Task: estimate the DFT (LDA) result for rhombohedral ScZnInO4 in No. 160 ((0001) biaxial strain, ε = +2%).
Answer: energy relative to the unstrained cell 9.788 meV/atom and mean in-plane stress, positive in tension 6.123 GPa

Q: What does DFT-PBEsol give for rhombohedral BiRu2AsO6 in No. 146 ((0001) biaxial strain, ε = +0.5%)?
A: The energy relative to the unstrained cell is 0.568 meV/atom and the mean in-plane stress, positive in tension is 1.703 GPa.

Q: What does MACE-MPA-0 (machine-learned potential) give for rhombohedral Mn3TeO6 in No. 148 (under uniaxial strain of +1% in the [11-20] direction, other dimensions fixed)?
A: The energy relative to the unstrained cell is 0.806 meV/atom and the uniaxial stress, positive in tension is 2.000 GPa.

Q: What does PET-MAD-S 1.6+D3(BJ) (machine-learned potential) give for tetragonal Rb2CsScF6 in No. 87 ((110) biaxial strain, ε = -2.4%)?
A: The energy relative to the unstrained cell is 5.679 meV/atom and the mean in-plane stress, positive in tension is -1.899 GPa.

Task: estimate the CHGNet 0.3.0+D3(BJ) (machine-learned potential) result for monoclinic In3GaN4 in No. 6 ((001) biaxial strain, ε_∥ = +1.5%, ε_⊥ = 0).
Answer: energy relative to the unstrained cell 4.896 meV/atom and mean in-plane stress, positive in tension 3.463 GPa

Task: estimate the PET-OMat-S (machine-learned potential) result for orthorhombic NbCoCu in No. 74 (ε_[001] = +2.4%, uniaxial).
Answer: energy relative to the unstrained cell 3.593 meV/atom and uniaxial stress, positive in tension 3.626 GPa

Task: estimate the rev-vdW-DF2 result for trigonal Ge2SbAsTe5 in No. 156 ((0001) biaxial strain, ε = +1.5%).
Answer: energy relative to the unstrained cell 3.199 meV/atom and mean in-plane stress, positive in tension 1.169 GPa

Task: estimate the PET-OMAD-S (machine-learned potential) result for Al4AsSb3 in I-42m (+2.4% biaxial strain in the (001) plane).
Answer: energy relative to the unstrained cell 7.753 meV/atom and mean in-plane stress, positive in tension 1.807 GPa

Task: estimate the PET-OMat-S (machine-learned potential) result for rhombohedral Ga4PAs3 in No. 160 ((0001) biaxial strain, ε = +1%).
Answer: energy relative to the unstrained cell 2.149 meV/atom and mean in-plane stress, positive in tension 1.446 GPa

Task: estimate the PBE+D3(BJ) result for monoclinic LuGa2AlO6 in No. 8 ((001) biaxial strain, ε = -1.5%).
Answer: energy relative to the unstrained cell 4.610 meV/atom and mean in-plane stress, positive in tension -4.255 GPa

Task: estimate the PET-OMat-S+D3(BJ) (machine-learned potential) result for trigonal MgZnO2 in No. 156 ((0001) biaxial strain, ε_∥ = +1.5%, ε_⊥ = 0).
Answer: energy relative to the unstrained cell 4.732 meV/atom and mean in-plane stress, positive in tension 4.122 GPa

Q: What does PBE+D3(BJ) give for rhombohedral Sb2S3 in No. 166 ((0001) biaxial strain, ε_∥ = +1.5%, ε_⊥ = 0)?
A: The energy relative to the unstrained cell is 4.085 meV/atom and the mean in-plane stress, positive in tension is 1.829 GPa.

Task: estimate the PW91 result for K2NiF4-type Sr2TiO4 ((110) biaxial strain, ε = -1%).
Answer: energy relative to the unstrained cell 2.350 meV/atom and mean in-plane stress, positive in tension -2.735 GPa

Task: estimate the EAM (force field) result for CoPt2Ni in Cmmm (+0.75% biaxial strain in the (100) plane) (remark: not the ground state).
Answer: energy relative to the unstrained cell 1.264 meV/atom and mean in-plane stress, positive in tension 2.123 GPa

Q: What does DFT-PBEsol give for Al3GaO6 in Cm (-3% biaxial strain in the (010) plane)?
A: The energy relative to the unstrained cell is 22.95 meV/atom and the mean in-plane stress, positive in tension is -12.88 GPa.

Task: estimate the DFT-PBE result for GaSb-I (ε_[001] = +0.8%, uniaxial).
Answer: energy relative to the unstrained cell 0.308 meV/atom and uniaxial stress, positive in tension 0.424 GPa

Q: What does DFT-r2SCAN give for BaPbSn2O6 in Amm2 (-4.5% biaxial strain in the (100) plane, other dimensions held)?
A: The energy relative to the unstrained cell is 78.43 meV/atom and the mean in-plane stress, positive in tension is -22.23 GPa.

Task: estimate the rSCAN result for rock-salt InSb ((001) biaxial strain, ε = +1.5%) (remark: doubtful).
Answer: energy relative to the unstrained cell 3.677 meV/atom

Task: estimate the revPBE result for orthorhombic ZrGe2SiO8 in No. 65 ((001) biaxial strain, ε = -1.6%).
Answer: energy relative to the unstrained cell 5.152 meV/atom and mean in-plane stress, positive in tension -5.202 GPa

Q: What does PBE+D3(BJ) give for hexagonal Ga2TeS in No. 187 ((0001) biaxial strain, ε = +1.5%)?
A: The energy relative to the unstrained cell is 3.056 meV/atom and the mean in-plane stress, positive in tension is 1.302 GPa.

Q: What does PET-MAD-S 1.6 (machine-learned potential) give for a 2D form of Sc2Se2Te (under an in-plane biaxial strain of +1.5%)?
A: The energy relative to the unstrained cell is 4.063 meV/atom and the mean in-plane stress, positive in tension is 1.532 N/m.

Task: estimate the DFT-r2SCAN result for Sc5AlN6 in C2/m (+0.75% uniaxial strain along [100]).
Answer: energy relative to the unstrained cell 0.703 meV/atom and uniaxial stress, positive in tension 3.088 GPa

Q: What does PET-OMat-S (machine-learned potential) give for tetragonal Ba2HfReO6 in No. 123 (applied [110]–[001] shear of +1.12%)?
A: The energy relative to the unstrained cell is 0.417 meV/atom and the shear stress is 0.837 GPa.

Q: What does DFT-PBEsol give for Bi-IV ((100) biaxial strain, ε = -0.75%) (remark: doubtful)?
A: The energy relative to the unstrained cell is 1.114 meV/atom.